tetragonal Ca2InMg3Zn8 (P-4m2) / DFT (PBEsol) / formation energy: -0.18 eV/atom
rhombohedral BiO6PbScSr (R3) / RS-DDH / calculated band gap Eg: 2.80 eV